DFT results

We ran DFT (r2SCAN) on Ge$_5$C$_3$ in I$\bar{4}$2m, #121 and found that its energy of formation is 0.5 eV per atom.
When Li2InGaS3Se in P1 is calculated with r2SCAN+D3(BJ)-ATM (remark: doubtful: it includes the strain energy of another functional's geometry), the energy of formation is -1.2 eV per atom.
When YSc$_5$Se$_3$S$_3$ in Cm, #8 is calculated with DFT-LDA (remark: doubtful: it includes the strain energy of another functional's geometry), the energy of formation is -2.0 eV per atom.
When Hf2SnS4Se2 in Cm is calculated with DFT-LDA (remark: doubtful: it includes the strain energy of another functional's geometry), the energy of formation is -1.2 eV per atom.